First-principles data

Ba1 Ga2 In2 (I4/mmm, no. 139), +3.6% biaxial strain in the (110) plane, other dimensions held
functional: HSE06
DOS within ~0.2 eV of EF: 0.233 states/eV per atom
strain energy: 20.20 meV atom⁻¹
average in-plane normal stress (+ tensile, − compressive): 3.147 GPa

Sc3Sb2Se (P-3m1), on the lattice of Y3Sb2Se
functional: TM
DOS within ~0.2 eV of EF: 0.459 states/eV per atom

La3CSb (Pm-3m)
functional: LDA (VWN)
DOS within ~0.2 eV of EF: 0.766 states/eV per atom

gold
functional: WC
DOS within ~0.2 eV of EF: 0.277 states/eV per atom
average band velocity magnitude at EF: 13.74 10⁵ m/s
orientationally averaged unscreened plasma frequency: 9.025 eV
direction-averaged resistivity scaling figure of merit (ρ0λ): 8.416 10⁻¹⁶ Ω m²
measured: plasma energy = 8.6 eV (Drude fit to optical data)

Al1 Ni1 W2 (Pmm2, no. 25), on the lattice of W2IrNi
functional: HISS
DOS within ~0.2 eV of EF: 0.598 states/eV per atom
average band velocity magnitude at EF: 3.325 10⁵ m/s

C1 Ga2 Mo2 (P6_3/mmc, no. 194)
functional: MN12-SX
DOS within ~0.2 eV of EF: 0.271 states/eV per atom

Ca1 In1 Li1 Lu1 (F-43m, no. 216)
functional: PBEsol
DOS within ~0.2 eV of EF: 0.620 states/eV per atom
average band velocity magnitude at EF: 3.889 10⁵ m/s
arithmetic mean of the Voigt and Reuss shear moduli: 28.13 GPa
E_VRH: 69.01 GPa
elastic stiffness constant C11: 63.48 GPa
elastic stiffness constant C12: 31.35 GPa

dimolybdenum nitride (R-3m, no. 166)
functional: TPSS
DOS within ~0.2 eV of EF: 0.570 states/eV per atom
average band velocity magnitude at EF: 3.940 10⁵ m/s